Calculated properties

r2SCAN+rVV10 run on BaBrO₄Os (C2/m) finished: calculated VBM–CBM gap = 0.47 eV
hybrid DFT (HSE06) run on Cl₅MnRb₂ (I4mm) finished: calculated smallest direct band-gap energy E_g,dir = 2.21 eV
DFT (r2SCAN) run on CuMgSr₂ (Amm2) finished: Mg–Cu nearest-neighbor distance = 2.68 angstrom, Sr–Mg nearest-neighbor distance = 3.41 angstrom, Sr–Cu nearest-neighbor distance = 3.47 angstrom
DFT (r2SCAN) run on MnMoNi₂ (I4/mmm) finished: shear modulus G = 91.0 GPa, Young's modulus (Y) = 236 GPa, Poisson's ratio σ = 0.30, density = 9.09 g/cc, bulk modulus = 191 GPa, universal anisotropy index A^U = 1.8
DFT (r2SCAN) run on CuAg5 (P4/mmm) finished: calculated VBM–CBM gap = 0.00 eV
DFT (r2SCAN) run on Sc8MnGa2 (Immm) finished: number of 3d electrons per scandium atom in filled states = 1.9, Sc 3d-band center vs. E_F (occupied states) = -1.09 eV, number of 3d electrons per manganese atom in filled states = 5.5, Mn 3d-band center vs. E_F (occupied states) = -2.97 eV, number of 4s electrons per gallium atom in filled states = 1.3, Ga 4s-band center vs. E_F (occupied states) = -6.49 eV
DFT (r2SCAN) run on CuGe₂MgSr (I4̄m2) finished: Sr 4d partial density of states at the Fermi level per eV per Sr atom = 0.18, Cu 3d partial density of states at the Fermi level per eV per Cu atom = 0.11, Ge 4s partial density of states at the Fermi level per eV per Ge atom = 0.020, Ge 4p partial density of states at the Fermi level per eV per Ge atom = 0.36
r2SCAN+rVV10 shifted to the HSE06 gap run on AgK₂S₄V (Fddd) finished: calculated energy difference ΔE (absorption onset minus band gap) = 0.12 eV, energy at which direct absorption first reaches 10 per micrometre = 2.71 eV, absorption coefficient at 589 nm from direct transitions = 0.00 per μm, ideal solar cell efficiency for a 0.5 μm thick absorber with direct absorption only = 12.9 %
DFT (r2SCAN) run on Cd₂F₈Zr (I4̄2m) finished: ab-plane effective electron mass = 0.60 m_e, electron effective mass along the c axis = 0.58 m_e
DFT (r2SCAN) run on CuGdO₂ (R3̄m) finished: magnetization M = 0.00 Bohr magnetons per atom
hybrid DFT (HSE06) run on Cl₆CoKSc (C2) finished: calculated VBM–CBM gap = 4.49 eV
DFT (r2SCAN) run on CaMg3 (Fm-3m) finished: unscreened free-carrier plasma energy ħω_p = 5.05 eV, lowest plasmon energy ħω_pl = 10.35 eV, plasmonic figure of merit −ε′/ε″ at 633 nm = 0.92, solar energy absorption of an opaque layer = 27 %, visible light transmission (VLT) through a 10 nm film = 26 %, interband ε_2 averaged over 800–2500 nm = 39